Pb5SnS3Te3 [P3m1] by WC -> formation energy -0.43 eV per atom
Ca2SnO4 [I4/mmm] by hybrid DFT (HSE06) -> theoretical smallest direct gap 5.056 eV, hole mass (harmonic mean over directions) 1.261 m_e; vs experiment: Ca2SnO4 (Pbam): band gap 5.05 eV
Nb2Sn3Pb [Fdd2] by hybrid DFT (HSE06) -> volume 22.6 Å³ per atom
WCu3 [Fm-3m], -3.6% equibiaxial strain in (001), other strain components zero by DFT (PBEsol) -> density of states within about 0.2 eV of the Fermi level 0.539 states/eV per atom, mean Fermi velocity 3.666 10⁵ m/s, energy relative to the unstrained cell 49.50 meV/atom, mean in-plane stress, positive in tension -18.89 GPa
D022 NbAl3 [I4/mmm], +0.75% shear strain between [100] and [001] by DFT (r2SCAN) -> mean distance to the nearest neighbour 2.710 Å, shortest distance from Al to its first shell of neighbours 2.709 Å, longest distance from Al to its first shell of neighbours 2.888 Å
NbPt3 [P21/m] by revTPSS -> density of states within about 0.4 eV of the Fermi level 0.517 states/eV per atom
CCl2F3I [Cmce] by GW (G0W0 from PBEsol) -> theoretical smallest direct gap 4.698 eV
SnGeSi6 [I-4], +2.4% biaxial strain in the (100) plane by hybrid DFT (HSE06) -> theoretical smallest direct gap 1.074 eV, hole mass (harmonic mean over directions) 0.179 m_e, energy relative to the unstrained cell 12.03 meV/atom, mean in-plane stress, positive in tension 3.576 GPa
Al3Se2 [R-3m] by DFT (PBEsol) -> density of states within about 0.2 eV of the Fermi level 0.307 states/eV per atom
CaB2S4 [Cccm] by DFT (r2SCAN) -> elastic Debye temperature 470.4 K
LaOs2Ge2 [I4/mmm] by PBEsol+SOC -> density of states within about 0.2 eV of the Fermi level 0.573 states/eV per atom
MgCo2BiO6 [R3], at 16 GPa by DFT (r2SCAN) -> density of states within about 0.2 eV of the Fermi level 0.346 states/eV per atom